DFT results

HSE06 on r2SCAN geometries run on amorphous mixed oxide of indium, gallium and zinc in the atomic proportions 2:3:1, In atom (neighbours O at 2.12, 2.13 and 2.20 Å; H at 1.93 Å; nearest metal Ga at 2.85 Å; 1.93 Å from the defect) at an O vacancy holding one H (charge 0; as H on metal; the missing O was bonded to 2 In, 1 Ga and 1 Zn; nearest metals In at 2.0 Å, Zn at 2.2 Å, Ga at 2.4 Å, In at 2.9 Å and Ga at 3.5 Å) (remark: not checked against measurements; a learned potential made the glass; it may ionize in a larger cell; this method's Ga and In couplings were 30 to 70% too small in two measured radicals; the isotropic part lacks core polarization; this form is never the stable one in HSE06) finished: ¹¹⁵In isotropic hyperfine coupling constant = 812 MHz, ¹¹⁵In hyperfine coupling tensor principal component (smallest in magnitude) = 740 MHz, A_mid(¹¹⁵In) (hyperfine principal value of intermediate magnitude) = 746 MHz, ¹¹⁵In A-tensor principal value (largest by absolute value) = 949 MHz
optB88-vdW//rev-vdW-DF2 run on *Al(CH3)3 decomposition to *Al(CH3)2 + *CH3 over the Al-terminated (110) facet of Al3Ti already covered by 17.9 Ti adatoms per nm², slab cell with a surface area of 1.4 nm² (remark: the same calculation in rev-vdW-DF2 missed its lab check on clean surfaces' barriers; the surface itself rearranges; the program warned about an electronic state; no saddle was found on the path) finished: Ea,app along the proposed path (gas-phase reactant as reference) = -3.06 eV
HSE06 on r2SCAN geometries run on amorphous In-Ga-Zn oxide (In:Ga:Zn = 1:4:1), O atom (bonded to 1 In and 2 Ga at 1.82 to 2.11 Å), defect-free, quenched sample 5 (remark: such values missed their lab check; a learned potential made the glass) finished: ¹⁷O C_Q = 5.02 MHz
DD-r2SCAN run on monoclinic HfO2 (P21/c), C on O's site next to a vacancy of O, on the O site with 4 Hf neighbours at a mean 2.20 Å and the O site with 3 Hf neighbours at a mean 2.08 Å, net spin 0 μB at charge +2 and 1 μB at charge +1, in a metastable form at charge +2 (remark: one charge is never the lowest (negative U); a lower electronic state was found; the host also self-traps holes; such values missed their lab check) finished: vertical emission energy for radiative hole capture at charge state +1 = 0.65 eV, vertical photoionisation energy for hole release from charge state +2 = 5.61 eV
HSE06 hybrid DFT run on rutile TiO2 (P42/mnm), magnesium substituting for titanium complexed with magnesium substituting for titanium, charge -1, spin 1/2, about C1 symmetry, nucleus: Mg with 6 O at 1.98 to 2.25 Å, part of the defect, 2.96 Å from the atom with the most spin (remark: this charge is never the stable one; the isotropic part lacks core polarization) finished: magnesium-25 hyperfine interaction along the principal axis of weakest coupling = -0.09 MHz, ²⁵Mg principal hyperfine coupling constant of intermediate magnitude = -0.17 MHz, ²⁵Mg principal hyperfine coupling constant of largest magnitude = -1.73 MHz
r2SCAN meta-GGA run on •N≡Si2Ga center near the Si3N4 interface with polar Al0.25Ga0.75N surfaces, 1.3 Å on the a-Si3N4 side of interface 1, Al0.25Ga0.75N(0001) metal face (remark: one site in one model; one charge is only metastable; the glass itself may hold the carrier; the carrier is trapped on other atoms nearby; involves a charge at which the stack's own anions bond to each other; the same calculation in HSE06 missed its lab check) finished: ε(+1/0) − E_VBM, Al0.25Ga0.75N = 0.50 eV
r2SCAN meta-GGA run on amorphous In-Ga-Zn oxide (In:Ga:Zn = 2:1:3), In atom (bonded to 5 O; to 6 O without the defect; 3.80 Å from the defect) at interstitial H (charge -1; as a hydroxyl; nearest metals In at 2.3 Å, In at 2.5 Å, Zn at 2.5 Å, Zn at 2.6 Å and Zn at 2.7 Å) (remark: not checked against measurements; a learned potential made the glass; metals trap two of the electrons, and in HSE06 such forms are almost never as stable as charge +1; without the cell's charged background, about 0.2 eV higher per unit of positive charge; with the core hole its sign may differ) finished: initial-state contribution to the In 1s binding energy shift from the average over In atoms in the defect-free film = 0.10 eV, In 1s binding energy shift in the initial-state approximation, relative to the same atom without the defect = -0.03 eV
PBEsol on HSE06 geometries run on 4H-SiC, gallium substituting for silicon complexed with titanium substituting for silicon, 4H polytype, charge 0, spin 1/2, on the hexagonal site of Si and the quasi-cubic site of Si, about Cs symmetry, nucleus: Ga with 4 C at 1.98 to 2.05 Å, part of the defect, 2.02 Å from the atom with the most spin (remark: probably depends on the cell's size; the isotropic part lacks core polarization) finished: A_iso(⁶⁹Ga) = -38.4 MHz, ⁶⁹Ga anisotropic hyperfine parameter b (A∥ = a + 2b) = 14.8 MHz
r2SCAN+rVV10 + transition-state theory with a kT/h prefactor run on Si dangling-bond defect backed by Ge, O and Si, one each, near the interface of HfO2/SiO2 on Si0.5Ge0.5(001) strained to Si, 0.7 Å into the Si0.5Ge0.5 from interface 1, the upper (001) face of Si0.5Ge0.5 against SiO2, total charge 0, reaction: Si• + NH3 → Si-NH2 + H (remark: one path at one site in one model; the released atom ends up bonded, not free; not checked against measurements) finished: log10 of the ZPE-corrected forward rate constant in s⁻¹ at 125 °C = -19.2, log10 of the ZPE-corrected forward rate constant in s⁻¹ at 400 °C = -5.8, log10(k_rev/s⁻¹) with zero-point energy correction at 125 °C = -4.8, log10(k_rev/s⁻¹) with zero-point energy correction at 400 °C = 2.7
r2SCAN ΔSCF on r2SCAN+rVV10 geometries run on Ge(100)-p(2×2) (clean, buckled dimers), C atom (in C5H5; bonded to H and 2 C; C-C 1.36 to 1.45 Å; one of 2 alike) of the adsorbed product of the step MgCp2 → Mg(C5H5)* + C5H5*, 0.78 nm⁻² coverage (remark: not checked against measurements; the product may have lower forms) finished: C 1s core-level shift with respect to C bound to H, 2 C and Mg in gas-phase magnesocene = -1.09 eV, initial-state contribution to the C 1s core-level shift relative to C bonded to H, 2 C and Mg in gaseous MgCp2 = 0.98 eV, screening-induced part of the C 1s core-level shift relative to the C bonded to H, 2 C and Mg in free MgCp2 molecules = -2.07 eV
r2SCAN+rVV10 run on dehydrated amorphous SiO2 surface exposing strained silicon atoms and bearing 1.4 free OH groups per square nanometer, N atom (bonded to 2 C and Zr, and to Si of the surface; one of 2 alike) of intact adsorbed Zr(NMe2)4, 0.69 nm⁻² coverage (remark: one small patch, and a learned potential made the glass; the surface is metastable, as it has a lower form) finished: d(N–C) = 1.48 Å, d(N–Zr) = 2.41 Å, length of the N-Si bond to the substrate = 1.87 Å, z coordinate relative to the highest non-hydrogen atom of the slab without adsorbate = 0.7 Å
HSE06 hybrid DFT run on GaAs, gold substituting for gallium, ground-state structure at each charge state q (remark: the spin is unsure) finished: minimum principal component of the elastic dipole tensor for q = 0 (positive = expansive) = -1.0 eV, P2 (q = 0), elastic dipole tensor eigenvalue with P1 ≤ P2 ≤ P3 (positive for expansion) = -0.1 eV, highest principal component of the elastic dipole tensor, P_max (charge state 0, positive for expansion of the host) = 6.4 eV
r2SCAN+rVV10 run on F/Cu(100) with 15.8 F atoms nm⁻² adsorbed on the originally clean surface, removal of one surface atom as CuF2(g), 1.01 nm² slab cell (remark: not checked against measurements; a rebuilt layer, which a real surface needn't reach; an upper bound) finished: E_removal (easiest site found, any ligands from the surface) = 3.02 eV
HSE06-D3(BJ)//r2SCAN+rVV10 run on NH2/OH/NH-terminated a-Si2N2O (1.7, 3.4 and 3.4 groups/nm², respectively), etch step (*N)(*O)2Si(NH2) + HF(g) + H2O(g) → (*N)(*O)2SiF + H2O(g) + NH3(g) (HF replacing NH2, with H2O as the proton's relay), reacting Si: initial d(Si-O) = 1.63, 1.64 Å, d(Si-N) = 1.71, 1.72 Å, 1.71 Å bond broken, 1.18 nm² supercell (remark: r2SCAN+rVV10 missed its lab check on barriers; its edge-sharing tetrahedra may be unusually reactive; one patch of a glass that a learned potential made; one site of one small amorphous model; the surface is metastable, as it has a lower form) finished: energy barrier from the adsorbed reactants to the transition state = 0.78 eV
DD-PBE0 on HSE06 geometries run on zinc-blende SiGe, phosphorus substituting for germanium complexed with antimony substituting for silicon, an ordered alloy, charge +1, spin 1/2, about C3v symmetry, nucleus: Sb with 3 Ge at 2.61 Å and 1 P at 2.76 Å, part of the defect, 2.76 Å from the atom with the most spin (remark: the isotropic part lacks core polarization) finished: isotropic HFCC a_iso of antimony-121 = 2777 MHz, ¹²¹Sb dipolar hyperfine coupling T (A∥ = a_iso + 2T) = 112 MHz
optB88-vdW//rev-vdW-DF2 run on reaction Ru(hfac)2(CO)2(g) + 2 AlH3(N(CH3)3)(g) → Ru(s) + 2 AlH2(hfac)(g) + 2 N(CH3)3(g) + 2 CO(g) + H2(g), hfac: hexafluoroacetylacetonate (remark: this method missed its lab check, putting depositions too far uphill) finished: ΔE_elec of reaction = 0.16 eV, reaction free energy at 200 °C with each gas at 1 bar = -3.08 eV, reaction free energy at 300 °C with each gas at 1 bar = -3.70 eV, reaction free energy at 400 °C with each gas at 1 bar = -4.31 eV
BEEF-vdW on rev-vdW-DF2 geometries run on bare Re(0001), ordered monolayer of the thiol C10H5F17S (R-SH → RS* + ½ H2, R = 1H,1H,2H,2H-perfluorodecyl), 3.05 molecules per nm², 1 per cell (remark: this kind of calculation missed its lab check; such changes were mostly too negative) finished: WF shift vs. uncoated substrate = -0.12 eV
r2SCAN+rVV10 run on a shorted capacitor of polar (Pca21) HfO2 (001) between Ti-ended TiN(111) electrodes, 8 cation planes thick, rock-salt TiN strained to fit the film, abrupt single-domain model, polarization counted from cubic fluorite, with 1/2 O removed and 1/2 F added for each outermost cation at its top interface, polarized toward the top interface, at the interface that the polarization points toward (remark: not checked against measurements) finished: density of atomic contacts across the interface between film-side Hf and electrode-side Ti = 29.3 per nm², minimum distance between Hf in the film and Ti in the electrode = 2.82 Å, average Hf(film)–Ti(electrode) bond length = 3.33 Å
transition-state theory with Eckart tunneling on r2SCAN-D4//ωB97X-D3(BJ) run on gas-phase proton-transfer reaction SiHCl2NH2 + NH3 → SiHCl(NH2)2 + HCl (remark: the same calculation in ωB97M-V missed its lab check on rates) finished: log10 of the bimolecular rate constant in cm³/(molecule·s) at 100 °C (high-pressure limit) = -15.7, log10 of the bimolecular rate constant in cm³/(molecule·s) at 200 °C (high-pressure limit) = -15.4, log10 of the bimolecular rate constant in cm³/(molecule·s) at 300 °C (high-pressure limit) = -15.1, log10 of the bimolecular rate constant in cm³/(molecule·s) at 400 °C (high-pressure limit) = -14.9
r2SCAN on HSE06 geometries run on GaP, silicon substituting for gallium complexed with interstitial hydrogen, charge +1, spin 1/2, about C3v symmetry, nucleus: Ga with 4 P at 2.35 to 2.36 Å, 5.68 Å from the atom with the most spin, mean of 3 alike (remark: this charge is never the stable one; the isotropic part lacks core polarization; in a test radical the isotropic part was over 25% off the all-electron value) finished: A_iso(⁶⁹Ga) = 33.0 MHz, ⁶⁹Ga anisotropic hyperfine parameter b (A∥ = a + 2b) = 2.39 MHz
HSE06 hybrid DFT run on baddeleyite (ZrO2), niobium substituting for zirconium complexed with a missing oxygen atom, charge +2, spin 1/2, on the O site with 3 Zr at a mean 2.09 Å, about C1 symmetry, nucleus: O with 1 Nb at 2.00 Å and 3 Zr at 2.19 to 2.32 Å, 2.0 Å from the atom with the most spin finished: ¹⁷O A_iso = -5.06 MHz, anisotropic ¹⁷O hyperfine coupling constant b (A∥ = a + 2b) = -4.75 MHz, e²qQ/h for ¹⁷O = 1.41 MHz, quadrupolar asymmetry parameter ηQ = 0.74, Voronoi spin population of the atom = 0.029 electrons, integrated s spin density inside the atomic PAW sphere = 0.001 electrons
transition-state theory on r2SCAN+rVV10 run on isolated Ga adatom on Ag(111) (remark: this method missed its lab check on barriers; only a scale, as the barrier is under 3 kT) finished: k_hop per path along the easiest direction (T = 25 °C) = 1.7e+11 s⁻¹, k_hop per path along the easiest direction (T = 100 °C) = 2.6e+11 s⁻¹, k_hop per path along the easiest direction (T = 250 °C) = 4.1e+11 s⁻¹, k_hop per path along the easiest direction (T = 400 °C) = 5.3e+11 s⁻¹
HSE06 ΔSCF on r2SCAN geometries run on amorphous In-Ga-Zn oxide (In:Ga:Zn = 5:1:3), In atom (neighbours O at 2.08, 2.11, 2.14, 2.17 and 2.21 Å; nearest metal Zn at 3.00 Å; 2.44 Å from the defect) at an O vacancy (charge +2; the missing O was bonded to 3 In and 1 Zn; nearest metals Zn at 2.2 Å, In at 2.4 Å, In at 2.5 Å, In at 2.6 Å and In at 3.0 Å) (remark: not checked against measurements; a learned potential made the glass; without the cell's charged background, about 0.2 eV higher per unit of positive charge) finished: In 3d core-level shift (CLS) from the mean In binding energy in the pristine film = 0.59 eV
optB88-vdW on rev-vdW-DF2 geometries run on bare TiC(100), ordered monolayer of the thiol C6H6S (R-SH → RS* + ½ H2, R = phenyl), 3.06 molecules per nm², 2 per cell (remark: not checked against measurements) finished: reaction energy per molecule relative to the uncoated surface and gas-phase molecules (negative = favorable) = -1.25 eV
r2SCAN with HSE06 band edges run on InAl3As4 (P-43m), interstitial silicon, ordered phase of the alloy, optimal growth conditions for incorporation, Si chemical potential 0 eV relative to its elemental reference (remark: a lower state may be missing; an unsure finite-size correction; not checked against measurements) finished: formation energy in the +3 charge state with the Fermi level at the valence band maximum = 1.79 eV
r2SCAN meta-GGA run on OsAl (Pm-3m), free-standing 0.96 nm diameter [111] nanowire, 28 atoms/cell, cell formula Al14Os14 finished: bond deficit of the ideal cut normalised to the bulk bond count (r_cut = 3.12 Å) = 27 %, fraction of undercoordinated atoms in the ideal bulk-cut structure = 71 %
rev-vdW-DF2 run on clean MgO(100) surface, ordered monolayer of the carboxylic acid C9H18O2 (R-COOH → RCOO* + H*, R = octyl, H* on a surface anion), molecules packed at 3.25 per nm², 2 to a cell (remark: not checked against measurements) finished: reaction energy per molecule relative to the uncoated surface and gas-phase molecules (negative = favorable) = -1.94 eV, ΔE_rxn per unit area (vs uncoated surface + gas, negative if exothermic) = -6.3 eV/nm²
r2SCAN+rVV10//rev-vdW-DF2 run on surface step Si3H8* + F* → SiH3SiH2SiH2* + HF* on the Si-terminated TaSi2(10-12) surface carrying 15.7 preadsorbed F per nm², slab cell with a surface area of 1.53 nm² (remark: the same calculation in rev-vdW-DF2 missed its lab check on clean surfaces' barriers; the surface itself rearranges; the layer rearranges into a lower form than its reference; an adsorbed state may be short-lived; it may split as it lands; the layer rearranges into a higher form than its reference, and a lower one may exist; the layer has a lower arrangement that the search missed; the barrier may be far too high, as the path may not begin at the reactant's lowest pose; the search may have missed a lower arrangement of the layer; may include a further rebuilding of the surface) finished: transition-state energy relative to the separately adsorbed reactants = 3.74 eV
r2SCAN+rVV10 run on (10-14) MnCl2, reaction MnBr2* → Mn vacancy + MnBr2(g) at a top Mn atom (originally bonded to 5 Cl), 1.58 nm² slab cell (remark: not checked against measurements) finished: etch product desorption energy = 2.81 eV
DD-RSH-CAM run on CdI2-type HfS2, cadmium substituting for hafnium (remark: not converged with the cell's size; a charge may not be stable) finished: no-phonon line energy for electron trapping by the defect in charge state -1 = 1.45 eV, lattice relaxation energy for electron capture by the -1 charge state = 0.28 eV, average vibrational quantum for electron capture by a centre of charge -1 = 25 meV, Huang–Rhys factor S (lower bound, electron capture, q = -1) = 11.1, classical barrier for electron capture by multiphonon emission at a center of charge -1 = 1.21 eV, photoluminescence peak energy for radiative recombination of a conduction-band electron with the defect in charge state -1 = 1.17 eV
r2SCAN+rVV10//rev-vdW-DF2 run on the reaction ZrCl4* + Al* → ZrCl3* + AlCl* on Al-terminated D023-ZrAl3(110) (remark: this method puts whole depositions too far uphill) finished: energy change of the surface reaction, each species adsorbed on its own = 0.84 eV
RPBE on r2SCAN geometries run on Si(111):H (one H per top Si atom) after exchange of 5.2 H per nm² for Br, one impact of a neutral 25 eV Ar atom, incident along the surface normal, on a trajectory passing 0.73 Å from the Br atom 2.2 Å above the top and 0.72 Å from the Si atom at the top, substrate at 0 K (remark: not checked against measurements; one trajectory, not a mean) finished: E_final − E_initial (relaxed slab + outgoing species at rest vs. untouched slab + free projectile) = 4.16 eV